Computed values

Mg4In4Sn (I4/mmm) was studied in r2SCAN, where its In 5s PDOS at E$_F$ (states/eV/In atom) equals 0.14, its In 5p PDOS at E$_F$ (states/eV/In atom) equals 0.35, its Sn 5s PDOS at E$_F$ (states/eV/Sn atom) equals 0.061 and its Sn 5p PDOS at E$_F$ (states/eV/Sn atom) equals 0.37.
Within r2SCAN, Ag$_5$Pd$_6$Sb (#71) is found to have a bare intraband plasma frequency ħω_p of 5.02 eV, a minimum unscreened ħω_p over polarizations of 4.60 eV, a LSPR quality factor −ε′/ε″ (λ = 633 nm) of 0.55, a solar absorptance at zero transmittance of 35 %, a light transmittance τ$_v$ of a 10 nm layer of 31 % and a spectral width of the hyperbolic regime of 0.00 eV.
Y$_7$PBr$_{12}$ (#148) was studied in r2SCAN+rVV10, where its V$_{zz}$ at the P nucleus equals 0.28 ×10²¹ V/m² and its (V$_{xx}$ − V$_{yy}$)/V$_{zz}$ at the P site equals 0.00.
Ti4W2Ge3C3 (C2/c) was studied in r2SCAN, where its Ti 3d PDOS at E$_F$ (states/eV/Ti atom) equals 0.83, its W 5d PDOS at E$_F$ (states/eV/W atom) equals 0.64, its Ge 4s PDOS at E$_F$ (states/eV/Ge atom) equals 0.026, its Ge 4p PDOS at E$_F$ (states/eV/Ge atom) equals 0.25 and its C 2p PDOS at E$_F$ (states/eV/C atom) equals 0.068.
Ga$_4$Au$_3$ScLa$_2$ (#115) was studied in r2SCAN, where its real part of the dielectric function at 633 nm equals -2.1 and its dielectric loss factor ε″ at 633 nm wavelength equals 20.
Within r2SCAN, GaZn$_4$Ba$_2$Si$_3$ (#115) is found to have a per-atom electron population of the occupied Ba(5p) states of 6.0, an E$_F$-referenced center of mass of the occupied Ba 5p partial DOS of -13.26 eV, a per-atom electron population of the occupied Zn(3d) states of 10, an E$_F$-referenced center of mass of the occupied Zn 3d partial DOS of -7.44 eV, a per-atom electron population of the occupied Ga(4s) states of 1.6 and an E$_F$-referenced center of mass of the occupied Ga 4s partial DOS of -5.84 eV.
La$_2$SiO$_4$CN$_2$ (#2) was studied in r2SCAN, where its per-atom electron population of the occupied C(2p) states equals 1.9, its band center ε_2p − E$_{VBM}$ of occupied C states equals -4.47 eV, its per-atom electron population of the occupied O(2p) states equals 4.9, its band center ε_2p − E$_{VBM}$ of occupied O states equals -3.01 eV, its per-atom electron population of the occupied N(2p) states equals 3.8 and its band center ε_2p − E$_{VBM}$ of occupied N states equals -2.76 eV.
Within r2SCAN, CaLaAg4Si4 (P4/mmm) is found to have an optical absorption per unit volume of a small spherical particle in water between 400 and 700 nm of 16 μm²/μm³ and an optical absorption per unit volume of a small spherical particle in water between 700 and 1350 nm of 8.7 μm²/μm³.
Within r2SCAN shifted to the HSE06 gap, RuBiTe (#14) is found to have a calculated absorption onset relative to the band gap of 0.24 eV, an energy at which direct absorption first reaches 10 per micrometre of 1.30 eV, an absorption coefficient at 589 nm from direct transitions of 36 per μm and an ideal solar cell efficiency η (thickness L = 0.5 μm, direct absorption) of 22.3 %.
Within r2SCAN, CaPd4Ag (F-43m) is found to have a colour parameter L* of 81, an a* (CIELAB colour) of -3, a CIELAB b* of 8 and a chroma in the CIE L*a*b* colour space of 8.
orthorhombic RhLaO$_3$ was studied in r2SCAN, where its electron DOS mass m$_{de}$ equals 5.0 m₀, its effective density of states for electrons at room temperature equals 2.8e+20 per cm³, its splitting between the lowest and second-lowest conduction bands equals 0.00 eV, its m$_h$* equals 2.2 m₀, its hole DOS mass m$_{dh}$ equals 2.2 m₀ and its hole effective density of states (Nv) at room temperature equals 7.9e+19 per cm³.
Within HSE06, Zr$_2$K$_2$O$_5$ (#52) is found to have a calculated minimum direct band gap of 5.62 eV and a bandgap calculated with spin–orbit coupling (SOC) of 5.62 eV.
ZnCuRh$_2$ (#123) was studied in r2SCAN, where its V$_{zz}$ at the Rh nucleus equals -2.87 ×10²¹ V/m², its (V$_{xx}$ − V$_{yy}$)/V$_{zz}$ at the Rh site equals 0.36, its V$_{zz}$ at the Cu nucleus equals -0.07 ×10²¹ V/m², its (V$_{xx}$ − V$_{yy}$)/V$_{zz}$ at the Cu site equals 0.00, its magnitude of the Cu quadrupole coupling constant equals 0.366 MHz and its highest Cu NQR frequency equals 0.183 MHz.
AuCeGe (#186) was studied in r2SCAN, where its free-carrier plasma frequency equals 0.56 eV, its √⟨v_F²⟩ equals 1.87 ×10⁵ m/s, its λ × ρ$_0$ equals 339 ×10⁻¹⁶ Ω m², its minimum plasma frequency equals 0.32 eV, its max. plasma freq. equals 0.65 eV and its product of resistivity and electron mean free path along the most favourable axis equals 264 ×10⁻¹⁶ Ω m².
ZnCo$_2$B (#12) was studied in r2SCAN, where its mean Bader effective charge Q$_B$ of Co equals 0.07 e, its mean Bader effective charge Q$_B$ of Zn equals 0.20 e and its mean Bader effective charge Q$_B$ of B equals -0.33 e.
Co$_2$YSiC (#63) was studied in r2SCAN, where its bulk elastic modulus equals 180 GPa.